First-principles data

crystal & system & method & shortest Ga-Ni bond length between adsorbate and surface [Å] & shortest C-Ni bond length between adsorbate and surface [Å] & shortest C-Al bond length between adsorbate and surface [Å] \\
\hline
trimethyl gallium adsorbed on the bare (110) facet of NiAl & coverage 1.08 per nm², reacted: split into GaC2H6 (on Ni) and CH3 (on Al and Ni), 1 Ga-C bond opened & r²SCAN+rVV10 & 2.51 & 2.24 & 2.16 \\